According to r²SCAN, the neutral scandium vacancy (site 3 of 3) in Sc$_5$SiS$_5$ (#12) (simulation box of 44 atoms) has an electronic DOS in a window of about ±0.4 eV centered on the Fermi energy of 0.146 states/eV per atom.
At the r2SCAN+rVV10+SOC level, the (001) surface of Ti2NbAl9 (Immm) (17.2 Å film) shows an electron work function of 4.50 eV.
At the mTASK level, a sheet of Hf3ZrS8 shows a conduction band minimum below the vacuum level of 4.61 eV.
At the r²SCAN level, ordered TaMo$_{0.5}$W$_{0.5}$Ir$_3$Co$_3$ (#44) shows a unit cell dimension a of 5.395 angstrom, a cell parameter along the b axis of 8.558 angstrom and a length of lattice vector c of 9.173 angstrom.
At the HSE06 level, the neutral hydrogen interstitial in V$_3$AlC$_2$ (#194) (simulation box of 48 atoms) shows an electronic DOS in a window of about ±0.4 eV centered on the Fermi energy of 0.353 states/eV per atom.
At the SOGGA level, a (101) film of Sr$_2$Ag (thickness ≈ 10 Å, In substituted for the outermost Sr) shows an electron work function of 3.15 eV.
According to r2SCAN+D3(BJ), TaSn3Se8 (P-3m1) has an electronic DOS in a window of about ±0.4 eV centered on the Fermi energy of 0.203 states/eV per atom.
At the r2SCAN+D3(BJ)-ATM level, ordered Hf$_{0.5}$Zr$_{0.5}$Ta$_{0.75}$Nb$_{0.25}$Sn (#5) shows an average volume per atom of 20.8 Å³/atom.
At the LAK level, the (001) Na$_2$TiO$_3$ surface (#15) (film 7.5 angstroms in thickness) shows a conduction band minimum below the vacuum level of 1.46 eV.
At the r²SCAN level, neutral antisite ruthenium on the aluminum sublattice (site 1 of 2) in Ba$_2$RuAlO$_6$ (#166) (40-atom cell, chemical potentials of the pure elements) (remark: not the ground state) shows a formation enthalpy of 5.07 eV.
At the r²SCAN level, Sb substituting for Pt in PtTe (P63/mmc) (1 in 16) shows a unit cell dimension a of 4.274 angstrom, a length of lattice vector c of 5.677 angstrom, a doped-site bond distance d$_{avg}$, averaged over the 8 nearest neighbours of 2.993 angstrom and a change in average atomic volume of 2.633 %.
At the r2SCANh level, a neutral Te vacancy (site 2 of 4) in HgZn2SeTe2 (Pm) (24-atom cell) shows a calculated largest spacing between adjacent energy levels near the Fermi level of 1.400 eV and a calculated HOMO-LUMO gap of 1.400 eV.
At the r²SCAN level, CaTi$_2$InGa$_3$ (#42) shows an incompressibility of 85 GPa.
At the SevenNet-l3i5+D3(BJ) (machine-learned potential) level, the neutral silver vacancy in KAgSe (#129) (24-atom cell, chemical potentials of the pure elements) shows a formation enthalpy of 0.43 eV.
According to r²SCAN, silicon replacing aluminum in YPd$_2$Al (#194) (1 of 8 replaced) has a substitution energy E$_{sub}$ of 0.23 eV.
At the r2SCAN+SOC level, chlorine replacing tellurium in a sheet of Sc$_2$PTe$_2$ (12.5% Cl-doped) shows an electron work function of 5.67 eV.